First-principles data

* alpha-quartz SiO2 [P3221], interstitial O next to interstitial O, charge -1, spin 1/2, about C1 symmetry, nucleus: O with 2 Si at 1.60 to 1.61 Å, 2.63 Å from the atom with the most spin: DD-PBE0 on HSE06 geometries isotropic hyperfine parameter a for ¹⁷O -3.96 MHz, ¹⁷O anisotropic HFCC A_aniso (A∥ = A_iso + 2A_aniso) -1.19 MHz, ¹⁷O NQCC -5.84 MHz, ∫(ρ↑ − ρ↓) dV over the atom's Voronoi cell 0.005 electrons
* monoclinic hafnium dioxide [P2_1/c, No. 14], Mo(Hf) defect, charge +1, spin 1/2, about C1 symmetry, nucleus: O with 1 Mo at 2.05 Å and 3 Hf at 2.18 to 2.29 Å, 2.05 Å from the atom with the most spin: PBEsol on HSE06 geometries isotropic hyperfine parameter a for ¹⁷O 1.06 MHz, ¹⁷O anisotropic HFCC A_aniso (A∥ = A_iso + 2A_aniso) -3.50 MHz, ¹⁷O NQCC -2.44 MHz, ∫(ρ↑ − ρ↓) dV over the atom's Voronoi cell 0.022 electrons